low tridymite (SiO2) [Cc] was studied in r2SCAN, where its mean Bader charge (Si) equals 3.37 e and its mean Bader charge (O) equals -1.68 e.

Y3TeSe2 [P-3m1] was studied in r2SCAN+rVV10, where its mean Bader charge (Y) equals 1.65 e, its mean Bader charge (Te) equals -1.53 e and its mean Bader charge (Se) equals -1.72 e.

Ir2La3Si4 [C2/m] was studied in r2SCAN, where its mean Bader charge (La) equals 1.40 e, its mean Bader charge (Ir) equals -1.86 e and its mean Bader charge (Si) equals -0.12 e.

Within r2SCAN, Ba3Zn2Ga [C2/c] is found to have a mean Bader charge (Ba) of 1.00 e, a mean Bader charge (Zn) of -0.92 e and a mean Bader charge (Ga) of -1.17 e.

Within r2SCAN, Ru2CaP2 [I4/mmm] is found to have a mean Bader charge (Ca) of 1.42 e, a mean Bader charge (Ru) of -0.24 e and a mean Bader charge (P) of -0.47 e.

Within r2SCAN, β-AlLuB4 is found to have a mean Bader charge (Lu) of 1.70 e, a mean Bader charge (Al) of 2.23 e and a mean Bader charge (B) of -0.98 e.

Co3HfB [Pm-3m] was studied in r2SCAN, where its mean Bader charge (Hf) equals 1.71 e, its mean Bader charge (Co) equals -0.39 e and its mean Bader charge (B) equals -0.53 e.

langasite-type Zn3La3Ge2SbO14 was studied in r2SCAN, where its mean Bader charge (La) equals 2.24 e, its mean Bader charge (Zn) equals 1.35 e, its mean Bader charge (Ge) equals 2.39 e, its mean Bader charge (Sb) equals 3.05 e and its mean Bader charge (O) equals -1.33 e.